DFT (PBEsol) predicts that the Li_i[0] defect in low quartz (SiO2) (27-site supercell, μ_O at the O-rich limit) has a defect formation enthalpy ΔHf of 1.3 eV. DFT (PBEsol) gives a neutral As-on-P antisite in CaFe2PAs in I4mm (25-atom cell, from the pure elements) a defect formation enthalpy ΔHf of 0.9 eV. DFT (PBEsol) predicts that a neutral O vacancy (site 1 of 4) in CaPbTi2O6 in Pmm2 (30-atom cell, from the pure elements) has a defect formation enthalpy ΔHf of 5.6 eV. PET-OMat-S (machine-learned potential) gives a neutral Mg vacancy (site 1 of 2) in Mg2CdHgTe4 in Pm (32-atom cell, from the pure elements) a defect formation enthalpy ΔHf of 3.2 eV. PBE+D3(BJ) gives the Li_i[0] defect in monoclinic SeS2 in C2, no. 5 (24-site supercell, μ_Se at the Se-rich limit) a defect formation enthalpy ΔHf of -0.8 eV. PBE+D3 gives a neutral Bi-on-Sb antisite in BiSbN2F2 in C2/c (24-atom cell, from the pure elements) (remark: doubtful: it includes the strain energy of another functional's geometry) a defect formation enthalpy ΔHf of 1.8 eV. DFT (PBEsol) gives a neutral Sn vacancy in α-SnO in P4/nmm (32-atom cell, O-rich) (remark: doubtful: it includes the strain energy of another functional's geometry) a defect formation enthalpy ΔHf of -0.2 eV. DFT (PBEsol) gives the Al_Sb[0] defect (next to 1 Al and 3 Ga) in monoclinic ordered Ga0.5Al0.5Sb in Cm, no. 8 (32-atom supercell at -1% equibiaxial strain parallel to (11-20), pure elements as reservoirs) a defect formation enthalpy ΔHf of 1.7 eV. PET-OMat-S+D3(BJ) (machine-learned potential) predicts that the V_In[0] defect (site 2 of 2) in monoclinic scandium indium nitride Sc4In3N7 in C2/m, no. 12 (42-atom supercell, elemental reference states) has a defect formation enthalpy ΔHf of 4.0 eV. r2SCAN meta-GGA predicts that the V_Ga[0] defect (next to 3 As and 1 Sb) in trigonal Ga3PAsSb in P3m1, no. 156 (24-atom supercell, elemental reference states) (remark: doubtful: it includes the strain energy of another functional's geometry) has a defect formation enthalpy ΔHf of 3.2 eV. r2SCAN meta-GGA predicts that the V_Hf[0] defect in orthorhombic lead hafnium oxide PbHfO3 in Pbam, no. 55 (40-atom supercell, elemental reference states) (remark: doubtful: it includes the strain energy of another functional's geometry) has a defect formation enthalpy ΔHf of 14.5 eV. MACE-MPA-0 (machine-learned potential) gives a neutral Si vacancy (site 2 of 2) in Be4HfTi3Si4 in P2/m (24-atom cell, from the pure elements) a defect formation enthalpy ΔHf of 2.5 eV. PET-OMAD-S (machine-learned potential) predicts that the V_Ir[0] defect in rhombohedral strontium calcium iridium oxide SrCaIr3O8 in R3m, no. 160 (26-atom supercell, elemental reference states) has a defect formation enthalpy ΔHf of 2.2 eV. r2SCAN meta-GGA predicts that the Au_Cu[0] defect (11-fold site) in orthorhombic intermetallic Au3Cu3Sn2 in Amm2, no. 38 (32-atom supercell, elemental reference states) (remark: doubtful: it includes the strain energy of another functional's geometry) has a defect formation enthalpy ΔHf of 0.2 eV. SevenNet-l3i5 (machine-learned potential) predicts that a neutral O vacancy in Zn2SiO4 in I-42d (28-atom cell, from the pure elements) has a defect formation enthalpy ΔHf of 5.2 eV. PET-OMat-S (machine-learned potential) predicts that a neutral Sn vacancy (site 2 of 2) in PbSn4Te5 in I4/mmm (30-atom cell, from the pure elements) has a defect formation enthalpy ΔHf of 0.9 eV.